Computed values

* IrFeLaSi2 in F222, ordered F222 structure: optB88-vdW (remark: doubtful: it includes the strain energy of another functional's geometry) energy relative to the I-4m2 ordering -5.643 meV atom⁻¹
* Ga2In2BAs5 in C2: GGA-PBEsol (remark: doubtful: it relaxed to a cell whose proportions differ from the given one's by over 8%) energy relative to the I-4m2 ordering -0.827 meV atom⁻¹
* ZnCuSrAs2 in C2: vdW-DF2 (remark: doubtful: it includes the strain energy of another functional's geometry) energy relative to the I-4m2 ordering 0.348 meV atom⁻¹
* Ag2RbCsBr6 in P4/mmm, P4/mmm atomic arrangement with 67% mixed pairs: optB88-vdW (remark: doubtful: it includes the strain energy of another functional's geometry) energy relative to the I-4m2 ordering -0.868 meV atom⁻¹
* MnCuSrGe2 in C2: r²SCAN (remark: not the ground state; doubtful) energy relative to the I-4m2 ordering 32.73 meV atom⁻¹
* NiCuSrP2 in F222, ordered F222 structure: optB88-vdW (remark: doubtful: it includes the strain energy of another functional's geometry) energy relative to the I-4m2 ordering -6.830 meV atom⁻¹
* AlAg2MgBa in C2: N12 (remark: doubtful: it includes the strain energy of another functional's geometry) energy relative to the I-4m2 ordering 0.007 meV atom⁻¹
* RhFeSrAs2 in C2: LDA (remark: doubtful: it includes the strain energy of another functional's geometry) energy relative to the I-4m2 ordering -28.96 meV atom⁻¹
* LaPdPtGe2 in F222, F222 order: GGA-PBEsol (remark: doubtful: the cells may differ in a second way, such as a distortion that only some of them made, so their differences needn't come from the stated change) energy relative to the I-4m2 ordering 2.050 meV atom⁻¹
* AlGa2In2Sb5 in C2221: GGA-PBEsol (remark: doubtful: it relaxed to a cell whose proportions differ from the given one's by over 8%) energy relative to the I-4m2 ordering -1.533 meV atom⁻¹
* CdNaRbTe2 in P2/c: r²SCAN (remark: doubtful: it includes the strain energy of another functional's geometry) energy relative to the I-4m2 ordering -12.80 meV atom⁻¹
* Sn2AgPdCa in C2: MS-PBEl (remark: doubtful: it includes the strain energy of another functional's geometry) energy relative to the I-4m2 ordering -28.88 meV atom⁻¹